CaZrN2 in R-3m by r2SCAN meta-GGA -> bulk modulus 175 GPa